First-principles data

| crystal | system | method | O–O–Ga bond angle [°] |
|---|---|---|---|
| β-Ga2O3 | O–O complex (O_i–O_i), charge 0, at a 3-fold site of O, C1 but nearly Cs symmetry, atom: one of the defect's two O, with 1 O and 1 Ga as neighbours | r2SCAN | 81 |